Simulation summary

Compound & Space group & Case & Functional & Result \\
\hline
Ga4AlP4As & Imm2 & -0.8% biaxial strain in the (001) plane & PBEsol & longest Al–X distance (X = first-shell neighbor) 2.422 Å; out-of-plane strain ε⊥ for the (001) orientation 0.732 % \\
S2Se4Sn3 & C2/m & - & GW (G0W0@PBE) & calculated minimum direct band gap 1.447 eV \\